Simulation summary

Si2N2O, Si PKA, sinoite structure, c < b < a, PKA bonded to 3 N and 1 O, 200-atom cell, 0 K, recoil along [0.15 0.22 -1], 48° from the nearest bond direction, impact parameter 0.8 Å to the N atom 3.1 Å ahead | r²SCAN molecular dynamics (remark: this method missed its lab check in oxides; from the kinematics of one head-on collision with a free atom) | minimum incident H ion energy to transfer the threshold displacement energy (any surviving defect): 441 eV | minimum incident He ion energy to transfer the threshold displacement energy (any surviving defect): 135 eV | minimum incident B ion energy to transfer the threshold displacement energy (any surviving defect): 73.5 eV | minimum incident F ion energy to transfer the threshold displacement energy (any surviving defect): 61.3 eV | minimum incident Ar ion energy to transfer the threshold displacement energy (any surviving defect): 60.9 eV | minimum incident As ion energy to transfer the threshold displacement energy (any surviving defect): 74.4 eV